Simulation summary

crystal	space group	case	method	remark	result
V5Se4	I4/m	-	LDA	-	V/N 15.1 A^3/atom
cubic CdO (cadmium oxide)	#221	-	r²SCAN	-	D(E) averaged from about 0.2 eV below to about 0.2 eV above EF 0.285 states/eV per atom; avg. Fermi velocity vF 1.462 10⁵ m/s
Ni2AgPb	P4/mmm	-	r²SCAN	-	bulk modulus 131 GPa
rhombohedral Ca₄NiO₆	#167	-	PET-OMAD-S (machine-learned potential)	-	bulk modulus 118 GPa
Cr2NiCu	P4/mmm	-	PET-OMat-S (machine-learned potential)	-	bulk modulus 211 GPa
monoclinic C₁₂H₈AuN₅O₃	#5	+1.5% biaxial strain in the (001) plane, other dimensions held	r2SCAN+D4+SOC	doubtful	CBM effective mass 3.44 m_e
rhombohedral Mg₂GaBiO₆	#146	-	MACE-MPA-0 (machine-learned potential)	-	E_form -1.97 eV per atom
tetragonal Ni₅CuP	#123	-	PBEsol	-	E_form -0.24 eV per atom